DFT results

Task: estimate the HSE06 result for Hf8CN in #225 (remark: without LO-TO splitting).
Answer: highest-frequency Γ mode without LO–TO splitting 540 1/cm

Q: What does r2SCAN give for In2SeS in #160 (remark: without LO-TO splitting)?
A: The highest-frequency Γ mode without LO–TO splitting is 217 1/cm.

Task: estimate the PBEsol result for Sc2MoSi5 in #107 (remark: without LO-TO splitting).
Answer: highest-frequency Γ mode without LO–TO splitting 382 1/cm

Task: estimate the r2SCAN result for Sc4GeO8 in #12 (remark: without LO-TO splitting).
Answer: highest-frequency Γ mode without LO–TO splitting 718 1/cm

Q: What does r2SCAN give for OsGa3 in P42/mnm (remark: without LO-TO splitting)?
A: The highest-frequency Γ mode without LO–TO splitting is 308 1/cm.

Q: What does PBEsol give for ScBi2SbS6 in P1 (+1.2% uniaxial strain along [001]) (remark: without LO-TO splitting)?
A: The highest-frequency Γ mode without LO–TO splitting is 331 1/cm.

Task: estimate the MACE-MPA-0 (machine-learned potential) result for Ba2ScAlO5 in Imma (remark: without LO-TO splitting).
Answer: highest-frequency Γ mode without LO–TO splitting 804 1/cm

Task: estimate the r²SCAN+D3(BJ)-ATM result for Sr4SbBiO in #107 (remark: without LO-TO splitting).
Answer: highest-frequency Γ mode without LO–TO splitting 292 1/cm

Task: estimate the PBEsol result for Ir4NiSi2 in #166 (biaxial ε∥ = +4.5%, (0001) plane) (remark: without LO-TO splitting).
Answer: highest-frequency Γ mode without LO–TO splitting 404 1/cm

Task: estimate the r2SCAN result for WMn2Ga in #225 (remark: without LO-TO splitting).
Answer: highest-frequency Γ mode without LO–TO splitting 224 1/cm

Task: estimate the PET-OMat-S (machine-learned potential) result for V2Au in C2/m (-0.8% uniaxial strain along [001]) (remark: without LO-TO splitting).
Answer: highest-frequency Γ mode without LO–TO splitting 282 1/cm

Task: estimate the PET-OMAD-S (machine-learned potential) result for TiPd2Sn in #123 (remark: without LO-TO splitting).
Answer: highest-frequency Γ mode without LO–TO splitting 235 1/cm